DFT results

DFT-LDA gives calcium iridium platinum germanide (CaIrPtGe2) in P4/nmm a density of states within about 0.4 eV of the Fermi energy of 0.376 states/eV per atom.